Calculated properties

optB88-vdW run on WPdNi6 (P4/mmm), substitutional platinum on the palladium site (Pt_Pd), 1 in 4 finished: density of states within about 0.4 eV of the Fermi level = 1.028 states/eV per atom
optB88-vdW run on Sr2Zn2GeSn (P-6m2), substitutional aluminum on the germanium site (Al_Ge), 1 in 4 finished: density of states within about 0.4 eV of the Fermi level = 0.326 states/eV per atom